First-principles data

hybrid DFT (HSE06) run on ordered GaSb0.25As0.75 (Cm) finished: ΔHf = -0.37 eV per atom